Crystal  Symmetry  Case  Theory  Remark  Result
trigonal Lu8Y7GaO24  P-3m1  -  DFT-r2SCAN  -  net magnetization 0.00 μB per atom
tetragonal SrCu2Sb2  P4/nmm  (111)-oriented surface  r2SCAN+rVV10  -  WF 4.14 eV
PrBi7Sn6O24  P1  -  DFT-r2SCAN  -  shear elastic modulus 44 GPa; elastic modulus 112 GPa
monoclinic Ti8Mo2Ir  C2/m  -  DFT-r2SCAN  -  average volume per atom 16.1 Å3/atom
tetragonal ThZn11  I41/amd  -  DFT-r2SCAN  -  crystallographic density Dx 8.46 g/cm3; energy relative to competing phases -7 meV atom⁻¹; E_coh per atom 2.05 eV/atom; D(EF) 0.31 per eV per atom
WPt8  I4/mmm  (110) surface  DFT-r2SCAN  on (110), with the saddle 0.75 eV below the gas  r2SCAN E_act for surface dissociation of H2S (gas-phase initial state) 0.00 eV
tetragonal ScZr2In  I4/mmm  -  r2SCAN+rVV10  -  bulk modulus K 89 GPa
triclinic Y7Zr8VN16  P-1  -  DFT-r2SCAN  -  calculated band gap 0.00 eV
chalcopyrite AIS  I-42d  (101)-oriented surface  r2SCAN+rVV10  -  surface energy 0.55 J/m2
monoclinic Mg2Si5N8  Cc  (10-1)-oriented surface  DFT-r2SCAN  may be polar  surface energy 2.36 J/m2
tetragonal Co14Cu  P42/mnm  (001)-oriented surface  DFT-r2SCAN  -  WF 4.47 eV
monoclinic LaPd2In2  P21/m  -  MS2  -  crystallographic density Dx 8.57 g/cm3; D(EF) 0.52 per eV per atom
monoclinic YZr5N4  C2/m  -  r2SCANh  -  net magnetization 0.00 μB per atom
orthorhombic SrRh2B2  Fddd  temperature: 1600  PET-MAD, by classical dynamics  -  average coefficient of linear thermal expansion between 300 K and 1600 K from MD simulations using a universal machine-learning potential 9.7 ppm/°C
orthorhombic Mn2ScO4  Imma  (110)-oriented surface  RPBE  -  energy of nitrogen adsorption with the revised Perdew–Burke–Ernzerhof (RPBE) functional 1.42 eV
half-Heusler LaPdBi  -  (210)-oriented surface  r2SCAN+rVV10  -  surface energy 1.15 J/m2